Calculated properties

Y3C in Immm, (011) surface / r2SCAN+rVV10 / work function: 3.12 eV
(0001)-oriented cupric sulfide surface in R-3m, No. 166 / r2SCAN / work function: 5.75 eV
nickel silicide Ni3Si2 in P21/m, No. 11, (10-1) surface, NM calculation / r2SCAN / work function: 4.83 eV
(100)-oriented scandium(II) oxide surface in Fm-3m, No. 225 / r2SCAN / work function: 2.15 eV
PdGeTe in P213, (210) surface / r2SCAN+rVV10 / work function: 4.71 eV
Cd4Mn5SbTe8 in I-4m2, (332) surface / r2SCAN+rVV10 / work function: 5.33 eV
Li-Pt-Al compound LiPtAl2 in Fm-3m, No. 225, (331) surface / r2SCAN / work function: 3.71 eV
titanium gallium carbide Ti3GaC in Pm-3m, No. 221, (110) surface / r2SCAN / work function: 2.65 eV
Hf-Zr-Cu compound HfZrCu in C2/m, No. 12, (111) surface / r2SCAN / work function: 3.63 eV
(110)-oriented B2 MnNi surface in Pm-3m, No. 221 / r2SCAN / work function: 4.59 eV
copper scandium sulfide Cu3ScS4 in I-42m, No. 121, (100) surface / r2SCAN / work function: 5.49 eV
niobium tin boride Nb2SnB in P63/mmc, No. 194, (10-12) surface / PBEsol / work function: 3.81 eV
Y6SbS6 in R-3, (12-32) surface / r2SCAN / work function: 2.78 eV
Ta-Mo-Fe compound TaMo8Fe in P4/m, No. 83, (501) surface / r2SCAN / work function: 4.03 eV
ZrAu3 in Pmmn, (201) surface / r2SCAN+rVV10 / work function: 4.58 eV
Mg-Pd-Ag compound MgPd2Ag in I4/mmm, No. 139, (110) surface / r2SCAN / work function: 4.20 eV
Sc-Pt-Cd compound ScPtCd in Cmcm, No. 63, (011) surface / r2SCAN / work function: 3.88 eV
Nb-W-Tc compound NbWTc2 in Fm-3m, No. 225, (110) surface / r2SCAN / work function: 4.62 eV
Ni-Ga-Al compound Ni2Ga2Al in P-3m1, No. 164, (01-12) surface, NM calculation / r2SCAN / work function: 4.79 eV
Au-Bi compound Au2Bi3 in P63/mmc, No. 194, (11-22) surface / r2SCAN+rVV10 / work function: 4.15 eV
Nb5AlSb2 in I4/mcm, (110) surface / r2SCAN+rVV10 / work function: 4.35 eV
(001)-oriented Hg9Al2Ge4F24 surface in P-1, No. 2 / r2SCAN+D4 / work function: 4.72 eV
Mo4C3 in C2/m, (31-1) surface / LDA / work function: 4.59 eV
iridium boride Ir2B in P63/mmc, No. 194, (0001) surface / r2SCAN / work function: 5.21 eV
Ta2NbRu3 in Pmma, (011) surface / r2SCAN / work function: 4.01 eV
(10-1)-oriented LaAsO surface in P21/m, No. 11 / r2SCAN / work function: 2.32 eV
barium gold germanide BaAu2Ge2 in I4/mmm, No. 139, (112) surface / r2SCAN / work function: 3.62 eV
zirconium niobium nitride ZrNb13N in P4/nmm, No. 129, (001) surface / r2SCAN / work function: 2.95 eV
barium strontium bismuth fluoride Ba6SrBi3F8 in P4/mmm, No. 123, (102) surface / r2SCAN+rVV10 / work function: 2.33 eV
Pr2BC2 in C2/m, (10-3) surface / r2SCAN / work function: 3.17 eV
Cs2Au3 in Immm, (019) surface / r2SCAN+rVV10 / work function: 2.56 eV
BeAl3 in Pm-3m, (111) surface / PBEsol / work function: 4.01 eV